According to RPA@r2SCAN, 2H-NbS2 (P63/mmc) (remark: doubtful: a label or description may not fit the structure that was computed) has an E − E(R3m) of -11.82 meV per atom.

At the SCAN level, Ba2PtCu (Amm2) (remark: doubtful: it includes the strain energy of another functional's geometry) shows an E − E(R3m) of 25.62 meV per atom.

At the TM level, WO2 (tungsten dioxide) (Fm-3m) (remark: doubtful: it includes the strain energy of another functional's geometry) shows an E − E(R3m) of 514.0 meV per atom.

At the RPA@r2SCAN level, HgSbAs (P3m1) (remark: doubtful: it includes the strain energy of another functional's geometry) shows an E − E(R3m) of 17.61 meV per atom.

At the r2SCAN+rVV10 level, ZnSnN2 (zinc tin nitride) (R3m) (initial symmetry: Cm (No. 8)) (remark: doubtful: it includes the strain energy of another functional's geometry) shows an E − E(R3m) of 0.15 meV per atom.

According to revTPSS, rock-salt indium(III) nitride (Fm-3m) (remark: doubtful: it includes the strain energy of another functional's geometry) has an E − E(R3m) of 65.64 meV per atom.

At the PBEsol level, beta-mercuric sulfide (F-43m) shows an E − E(R3m) of -2.74 meV per atom.

At the r2SCAN level, moissanite-6H (silicon carbide) (P63mc configuration 2 prior to optimization) shows an E − E(R3m) of -0.72 meV per atom.

At the PBEsol level, AgBiTe2 (silver bismuth telluride) (R-3m) (initial structure: P-3m1) shows an E − E(R3m) of -184.7 meV per atom.

At the r2SCAN level, CaInI3 (Cmcm) (remark: doubtful: it includes the strain energy of another functional's geometry) shows an E − E(R3m) of -64.75 meV per atom.

At the PBEsol+D3 level, GaSCl (P21/m) (remark: doubtful: it includes the strain energy of another functional's geometry) shows an E − E(R3m) of 32.17 meV per atom.

At the RPA@r2SCAN level, BSe (boron monoselenide) (Fmm2) shows an E − E(R3m) of 3.62 meV per atom.

According to PET-MAD-S 1.6 (machine-learned potential), GeC (P-6m2) has an E − E(R3m) of 1310 meV per atom.